| Formula | Symmetry | Functional | Elastic constant (C16) [GPa] |
|---|---|---|---|
| CaRu4B4 | P42/n | DFT (r2SCAN) | 2.6 |